Simulation summary

Within PBEsol on HSE06 geometries, interstitial C (charge +1; spin moment 1 μB; 7.3 Å into the 4H-SiC from the interface; nearest its centre are C at 0.0 Å, C at 1.3 Å and Si at 1.8 Å) in a stack of SiO2/4H-SiC(11-20) interface (remark: atoms' shifts narrowly missed their lab check; one small model of the interface) is found to have an initial-state C 1s binding-energy shift caused by the defect (mean over 4 atoms 3.1 Å from the defect's centre) of 0.60 eV, an initial-state Si 2p binding-energy shift caused by the defect (one atom 3.1 Å from the defect's centre) of 0.38 eV and an initial-state Si 2p binding-energy shift caused by the defect (one atom 3.4 Å from the defect's centre) of 0.43 eV.